DFT results

Formula, Symmetry, Case, Method, Result
IrCo4(001), "C2/m, No. 12", 5.4 Å thin film, PET-OMat-S (machine-learned potential), E_surf 2.71 J/m^2
In2GaSe3, -, nanosheet, GGA-PBEsol, ΔE_f -0.48 eV atom⁻¹